When the reaction [C6H6N]* + Hf(OiPr)4 → OiPr* + [C6H6N]Hf(OiPr)3 (Hf(OiPr)4 = tetraisopropoxohafnium) at a full inhibitor layer of aniline (bound by aniline + OH* → C6H6N* + H2O; 4.2 per nm²) on amorphous HfO$_{2}$ with 6.7 OH/nm² (1.19 nm² cell, gas at 10 Pa) is calculated with transition-state theory on rev-vdW-DF2//r2SCAN+rVV10 (remark: not checked against measurements; crowded by its periodic images; from a constrained structure, not a true saddle; one patch of a glass that a learned potential made; with estimated vibrations), the Arrhenius activation energy of the reaction from the adsorbed state at 250 °C is 1.79 eV and the log10[k(250 °C)/s⁻¹] for the adsorbed precursor state reacting is -6.4.
When the reaction Mo(CO)6 → Mo(CO)5* + CO* at a full inhibitor layer of pivalic acid (bound by tBuCOOH → C5H9O2* + ½ H2; 3.9 per nm²) on bare TiN(100) (1.78 nm² cell, gas at 10 Pa) is calculated with transition-state theory on r2SCAN+rVV10 (remark: not checked against measurements; from a constrained structure, not a true saddle; its electronic state is in doubt; the reference layer relaxed to a lower form; with estimated vibrations), the log10 of the first-order pre-exponential factor for reaction of the adsorbed species in s⁻¹ at 250 °C is 10.6 and the log10[k(250 °C)/s⁻¹] for the adsorbed precursor state reacting is -44.9.
We ran r2SCAN+rVV10 on the reaction Ru(tmm)(CO)3 → Ru(CO)3* + tmm* (Ru(tmm)(CO)3 = tricarbonyl(trimethylenemethane)ruthenium) at a full inhibitor layer of p-toluidine (bound by toluidine → C7H8N* + ½ H2; 4.0 per nm²), less one molecule per cell, on bare Cu(111) (1.48 nm² cell) (remark: not checked against measurements; the inhibitors move aside, over an unknown barrier) and found that its adsorbed-product state energy with respect to the isolated reactants is -0.39 eV.
When HfCl4 adsorbed on a full inhibitor layer of 1-octanethiol (bound by OctSH → C8H17S* + ½ H2; 5.7 per nm²), less one molecule per cell, on bare Ru(0001) (1.57 nm² cell) is calculated with r2SCAN+rVV10 (remark: it binds more strongly between the inhibitors; the reference layer relaxed to a lower form), the nearest-neighbor distance from the molecule's Hf to inhibitor H is 3.04 Å, the precursor Hf height relative to the top of the undisturbed layer (highest heavy atom) is 3.0 Å and the net charge of the adsorbed molecule by Bader charge analysis is -0.05 e.
We ran transition-state theory on rev-vdW-DF2//r2SCAN+rVV10 on the reaction SiH3(NSi2H6) → SiH3* + NSi2H6* at a full inhibitor layer of butanethiol (bound by BuSH → C4H9S* + ½ H2; 6.1 per nm²), less one molecule per cell, on bare W(110) surface (1.48 nm² cell, gas at 10 Pa) (remark: not checked against measurements; from a constrained structure, not a true saddle; its electronic state is in doubt; other bonds change too; the inhibitors move aside, over an unknown barrier; the reference layer relaxed to a lower form; the top may be a constrained point on the way into the layer; with estimated vibrations) and found that its log10[k(250 °C)/s⁻¹] for the adsorbed precursor state reacting is 3.1.
When tricarbonyl(trimethylenemethane)ruthenium adsorbed on a full inhibitor layer of phenylphosphonic acid (bound by PhPO3H2 + OH* → PC6H6O3* + H2O; 3.4 per nm²) on amorphous SiO$_{2}$ with 4.1 OH/nm² (1.45 nm² cell, gas at 10 Pa) is calculated with transition-state theory on rev-vdW-DF2//r2SCAN+rVV10 (remark: not checked against measurements; one patch of a glass that a learned potential made; the slab has a lower form; with estimated vibrations), the log10 of the equilibrium fractional coverage by the intact molecule at 250 °C, ignoring reactions is -9.6.